{"compound": "scandium monosilicide (ScSi)", "space_group": "Cmcm", "system": "anti-site disordering, long-range order parameter S = 0.75, with 1 fully ordered and 0 fully disordered", "method": "PBEsol", "remark": "the lattice partly rebuilt itself on relaxing; a cell changed shape, which a film might not allow; not fully relaxed", "typical Sc–Sc nearest-neighbor distance [Å]": 3.15, "typical shortest Sc–Si distance for each Sc atom [Å]": 2.69, "typical Si–Si nearest-neighbor distance [Å]": 2.41}